Calculated properties

GGA-PBEsol gives Ca4SbAsBr2 [I-4m2] (remark: without LO-TO splitting) a highest-frequency Γ mode without LO–TO splitting of 222 1/cm.
SevenNet-0 (machine-learned potential) gives TiTa2Nb6 [P-31m] (remark: without LO-TO splitting) a highest-frequency Γ mode without LO–TO splitting of 147 1/cm.
r²SCAN gives Co3Al2B2 [Cmmm] (remark: without LO-TO splitting) a highest-frequency Γ mode without LO–TO splitting of 886 1/cm.
GGA-PBEsol predicts that CaGe2S3 [I4/mmm] (remark: without LO-TO splitting) has a highest-frequency Γ mode without LO–TO splitting of 294 1/cm.
PET-OMat-S (machine-learned potential) gives SrZnBiSb [I4/mmm] (remark: without LO-TO splitting) a highest-frequency Γ mode without LO–TO splitting of 160 1/cm.
r²SCAN gives MoRuCoAl [Pmmm] (remark: without LO-TO splitting) a highest-frequency Γ mode without LO–TO splitting of 364 1/cm.
PET-MAD-S 1.6+D3(BJ) (machine-learned potential) gives C28H24N2O4S4 [P-1] (at 0.5 GPa) (remark: without LO-TO splitting) a highest-frequency Γ mode without LO–TO splitting of 3219 1/cm.
PET-MAD-S 1.6 (machine-learned potential) predicts that LiAuSe [Cmcm] (remark: without LO-TO splitting) has a highest-frequency Γ mode without LO–TO splitting of 381 1/cm.